intermetallic PtNiAl2 in P4/mmm, #123, ordered P4/mmm structure with 33% unlike-atom pairs | r²SCAN | volume 13 Å3/atom
InGaAl8As4P6 in Pm, +1.5% biaxial strain in the (001) plane | PET-OMAD-S (machine-learned potential) | volume 22 Å3/atom